| Crystal | Symmetry | System | Functional | Remark | Result |
|---|---|---|---|---|---|
| h-BN | - | C substitutional on B (CB), N↑ − N↓ equivalent to 1 μB at q = 0 and 0 μB at q = -1 | HSE06 | such barriers missed their lab check, and real ones can be far lower | classical electron capture barrier at charge 0 from the configuration coordinate diagram 0.10 eV; Marcus barrier height for electron trapping at the defect with charge 0 0.11 eV |
| α-quartz SiO2 | P3221 | C on Si's site next to Ge on Si's site, net spin 0 μB at charge 0 and 1 μB at charge -1 | r²SCAN | one charge is never the lowest (negative U); one vibration describes it poorly; such barriers missed their lab check, and real ones can be far lower | classical hole capture barrier at charge -1 from the configuration coordinate diagram 2.27 eV |